First-principles data

[hybrid DFT (HSE06)] periclase (magnesium monoxide), Au-on-Mg substitution, charge +2, spin 1/2, about D4h symmetry, nucleus: Mg with 6 O at 2.05 to 2.18 Å, 3.04 Å from the atom with the most spin, mean of 8 alike: ²⁵Mg quadrupolar coupling constant CQ = 2.66 MHz, asymmetry parameter η = 0.84, integrated spin magnetization in the atom's Voronoi volume = -0.002 electrons